First-principles data

Formula, Space group, Case, Functional, Result
C₁₄N₂H₆SeS, P1, P = 3 GPa, r2SCAN+D3(BJ), longest distance from Se to its first shell of neighbours 1.895 Å; change in volume -14.17 %
SeOH₂, Pca2₁, P = 6 GPa, HSE06+D3, longest distance from Se to its first shell of neighbours 1.482 Å; change in volume -25.41 %
Ta2Se3, P21/m, -3% biaxial strain in the (001) plane, r2SCAN, longest distance from Se to its first shell of neighbours 2.920 Å; strain normal to the (001) plane 2.294 %
Ti2ZrMoSe8, C2/m, +1.5% biaxial strain in the (100) plane, r2SCAN+rVV10, longest distance from Se to its first shell of neighbours 2.672 Å; strain normal to the (100) plane -1.353 %
SnVS₃Se, Ima2, -, PBEsol, longest distance from Se to its first shell of neighbours 2.917 Å
ordered ZrPtSe₂.₅Te₁.₅, Pm, uniaxial strain ∥ [100]: -0.8%, r2SCAN+rVV10, longest distance from Se to its first shell of neighbours 2.799 Å; mean transverse strain 0.195 %
PbSnCs₂Se₆, P1, -1% biaxial strain parallel to (001), r2SCAN, longest distance from Se to its first shell of neighbours 2.811 Å
C₅H₄N₂Se₂, P2₁/m, P = 1 GPa, r2SCAN+D3(BJ), longest distance from Se to its first shell of neighbours 1.887 Å; change in volume -4.822 %